Calculated properties

formula, case, theory, min. O-Ti bond distance [Å], length of the longest oxygen–titanium bond [Å], bond length between surface O and adsorbate Hf [Å]
bare anatase TiO2(101), "surface O atom (bonded to 2 Ti, and to Hf of the adsorbate; level with the adsorbate-free surface's top heavy atom; one of 2 alike) beside intact adsorbed HfCl4, coverage 0.86 per nm²", r2SCAN+rVV10, 1.92, 2.01, 2.07